Simulation summary

* AgSbTe (space group Pnma): r²SCAN+rVV10 volume per atom 33 A^3/atom
* Mn5RhAs3 (space group Amm2): DFT (r2SCAN) volume per atom 16 A^3/atom